First-principles data

* Ir (space group Fm-3m), C-O pair (interstitial C and O off-centre on a vacant Ir site), 108-site supercell, 1.25 Å apart, sharing 3 host neighbours, C beside 3 Ir, O beside 12 Ir: r2SCAN offset Δr(O) from the lattice site 0.24 angstrom